Calculated properties

crystal; symmetry; functional; remark; result
RbKCoO3; Ama2; r2SCAN+U; -; "largest atomic moment 2.85 μB; magnetisation 0.00 T; lead of parallel spins over the best other order -308.6 meV per magnetic atom"
LaFeH5; Immm; PBE; -; "largest atomic moment 0.64 μB; magnetisation 0.00 T; size of the spin polarisation at Fermi level 0.0 %; lead of parallel spins over the best other order -4 meV per magnetic atom"
MgVF6; P-1; r2SCAN+U; the magnetic order is undecided; "largest atomic moment 0.79 μB; magnetisation 0.12 T; lead of parallel spins over the best other order 0.0 meV per magnetic atom"
CsVS2; I-42d; PBE; -; "largest atomic moment 1.62 μB; magnetisation 0.19 T; size of the spin polarisation at Fermi level 100 %; lead of parallel spins over the best other order 53 meV per magnetic atom"
LiMgVF7; C2; r2SCAN+U; the magnetic order is undecided; "largest atomic moment 0.78 μB; magnetisation 0.10 T; lead of parallel spins over the best other order 0.0 meV per magnetic atom"
Cu7Mn3O10; C2/m; r²SCAN; -; "largest atomic moment 3.47 μB; magnetisation 0.36 T; size of the spin polarisation at Fermi level 67 %; lead of parallel spins over the best other order 22.4 meV per magnetic atom"
Ti2ZnB2; Pmmm; r²SCAN; -; "largest atomic moment 0.60 μB; magnetisation 0.00 T; size of the spin polarisation at Fermi level 0.0 %; lead of parallel spins over the best other order -3 meV per magnetic atom"
Na7Ni3O10; C2/m; r2SCAN+U; -; "largest atomic moment 0.40 μB; magnetisation 0.06 T; size of the spin polarisation at Fermi level 100 %; lead of parallel spins over the best other order 22 meV per magnetic atom"